Calculated properties

HgZn15Ge15Sb32Po [P-4] was studied in HSEsol, where its density equals 5.81 g/cm³. LiInSn2Sb4 [#121] was studied in r2SCAN+rVV10, where its density equals 5.27 g/cm³, its energy above competing phases equals 45 meV/atom and its cohesive energy equals 2.91 eV/atom. Sr6Ag3Te8 [R-3m] was studied in DFT-r2SCAN, where its density equals 4.54 g/cm³, its energy above competing phases equals 422 meV/atom, its cohesive energy equals 3.25 eV/atom and its states at Fermi level equals 0.44 per eV per atom. Within HSEsol, Ba14RhAg13Sb13H [#174] is found to have a density of 6.56 g/cm³ and an energy above competing phases of 64 meV/atom. Ta5Sn2C4 [#166] was studied in DFT-r2SCAN, where its density equals 13.00 g/cm³, its cohesive energy equals 7.43 eV/atom and its states at Fermi level equals 0.349 per eV per atom. LiMgRuAl [#216] was studied in DFT-r2SCAN, where its density equals 4.58 g/cm³, its cohesive energy equals 3.57 eV/atom and its states at Fermi level equals 0.377 per eV per atom. Ru7Nb3O20 [P2/c] was studied in DFT-r2SCAN, where its density equals 6.70 g/cm³, its energy above competing phases equals 49 meV/atom, its cohesive energy equals 5.71 eV/atom and its states at Fermi level equals 0.24 per eV per atom. KY2PTe2 [P-3m1] was studied in r2SCAN+rVV10, where its density equals 4.62 g/cm³, its energy above competing phases equals 52 meV/atom and its cohesive energy equals 4.71 eV/atom. hP12-WB2 [P63/mmc] was studied in DFT-r2SCAN, where its density equals 12.45 g/cm³, its energy above competing phases equals 34 meV/atom, its cohesive energy equals 7.12 eV/atom and its states at Fermi level equals 0.25 per eV per atom. Measurements on WB2 (hexagonal) find a density of 12.75 g/cm³. Mn5In2N5 [#139] was studied in DFT-r2SCAN, where its density equals 6.41 g/cm³, its energy above competing phases equals 71 meV/atom, its cohesive energy equals 4.16 eV/atom and its states at Fermi level equals 0.34 per eV per atom. Within DFT-r2SCAN, NaCu4Cd2ZnGa4 [#127] is found to have a density of 7.42 g/cm³, a cohesive energy of 2.70 eV/atom and a states at Fermi level of 0.268 per eV per atom. Within DFT-r2SCAN, epsilon-Cu3Sb [#59] is found to have a density of 8.88 g/cm³, a cohesive energy of 3.46 eV/atom and a states at Fermi level of 0.258 per eV per atom. Within DFT-r2SCAN, B11 TiAg [P4/nmm] is found to have a density of 7.55 g/cm³, an energy above competing phases of -11 meV/atom, a cohesive energy of 3.83 eV/atom and a states at Fermi level of 0.33 per eV per atom. PdTi4Te8 [#164] was studied in DFT-r2SCAN, where its density equals 6.43 g/cm³, its cohesive energy equals 3.92 eV/atom and its states at Fermi level equals 0.412 per eV per atom. ZrTiNb2N5 [Cm] was studied in DFT-r2SCAN, where its density equals 6.38 g/cm³, its energy above competing phases equals 82 meV/atom, its cohesive energy equals 6.71 eV/atom and its states at Fermi level equals 0.31 per eV per atom. Hf13Mo3N16 [#160] was studied in DFT-r2SCAN, where its density equals 12.95 g/cm³, its energy above competing phases equals 108 meV/atom, its cohesive energy equals 7.12 eV/atom and its states at Fermi level equals 0.26 per eV per atom. Within DFT-r2SCAN, Y5IrSn3 [P63/mcm] is found to have a density of 6.83 g/cm³, an energy above competing phases of 11 meV/atom, a cohesive energy of 5.04 eV/atom and a states at Fermi level of 0.30 per eV per atom. CuRhVO6 [#113] was studied in DFT-r2SCAN, where its density equals 5.82 g/cm³, its energy above competing phases equals 84 meV/atom, its cohesive energy equals 4.84 eV/atom and its states at Fermi level equals 0.32 per eV per atom. Na2Ir3O8 [#12] was studied in DFT-r2SCAN, where its density equals 7.30 g/cm³ and its cohesive energy equals 4.65 eV/atom. Within DFT-r2SCAN, Ti2Al2N [#164] is found to have a density of 3.97 g/cm³, an energy above competing phases of 123 meV/atom, a cohesive energy of 5.23 eV/atom and a states at Fermi level of 0.66 per eV per atom. Within DFT-r2SCAN, Bi2O3 [#220] is found to have a density of 7.07 g/cm³, an energy above competing phases of 161 meV/atom and a cohesive energy of 3.74 eV/atom. When Bi2O3 (P21/c) is measured, the cohesive energy is 1735.6 kJ/mol (298 K, enthalpy of atomisation at 298.15 K). When Bi2O3 (monoclinic, P21/c) is measured, the density is 9200 kg/m³. Within MS2, CrTaO4 [#109] is found to have a density of 7.57 g/cm³. Within DFT-r2SCAN, NaY2Al3Hf2O12 [#142] is found to have a density of 5.76 g/cm³, an energy above competing phases of 13 meV/atom and a cohesive energy of 6.86 eV/atom. Within DFT-r2SCAN, HfO [#225] is found to have a density of 13.70 g/cm³, a cohesive energy of 6.71 eV/atom and a states at Fermi level of 0.447 per eV per atom. VAg6Al2 [#139] was studied in DFT-r2SCAN, where its density equals 8.49 g/cm³, its energy above competing phases equals 35 meV/atom, its cohesive energy equals 3.30 eV/atom and its states at Fermi level equals 0.26 per eV per atom. NaCo3Se3 [#176] was studied in DFT-r2SCAN, where its density equals 5.59 g/cm³, its energy above competing phases equals 63 meV/atom and its cohesive energy equals 3.70 eV/atom. Within DFT-r2SCAN, BaPd2Cd2 [I4/mmm] is found to have a density of 7.94 g/cm³, an energy above competing phases of 39 meV/atom, a cohesive energy of 2.99 eV/atom and a states at Fermi level of 0.34 per eV per atom. Ga8P8H3Cl3 [#12] was studied in r2SCAN+rVV10, where its density equals 3.46 g/cm³, its energy above competing phases equals 26 meV/atom and its cohesive energy equals 3.47 eV/atom. Within r2SCAN+rVV10, GaAlO3 [Pnma] is found to have a density of 4.84 g/cm³ and a cohesive energy of 5.79 eV/atom. Within DFT-r2SCAN, Fe2RuRh3Sn2 [#224] is found to have a density of 10.54 g/cm³, an energy above competing phases of 27 meV/atom, a cohesive energy of 5.10 eV/atom and a states at Fermi level of 0.77 per eV per atom. Ca4Zn2As2Te3 [#164] was studied in r2SCAN+rVV10, where its density equals 4.70 g/cm³, its energy above competing phases equals 29 meV/atom and its cohesive energy equals 3.74 eV/atom. Within DFT-r2SCAN, SrNb4O8 [#194] (spin polarization neglected) is found to have a density of 5.12 g/cm³, a cohesive energy of 6.65 eV/atom and a states at Fermi level of 0.363 per eV per atom.